SnMoF6 (No. 12) by r2SCAN+U -> percent change of axes for 1 percent of volume (a) 0.28, percent change of axes for 1 percent of volume (b) -0.04, percent change of axes for 1 percent of volume (c) 0.57
Ag3CuIn4Te8 (No. 81) by r2SCAN+rVV10 and r2SCAN (remark: signs depend on the cell's orientation) -> piezoelectric strain coefficient (d14) 3.9 pC/N, piezoelectric strain coefficient (d15) -0.4 pC/N, piezoelectric strain coefficient (d31) 0.1 pC/N, piezoelectric strain coefficient (d36) 2.7 pC/N
Mn(IO3)2 (P21) by r2SCAN and HSE06 -> static dielectric constant 7.7
SrC2-II by HSE -> electronic permittivity 3.28, refractive index 1.81, birefringence 0.082, reflectance below the gap 0.083, electronic polarisability 5.95 Å³ per formula unit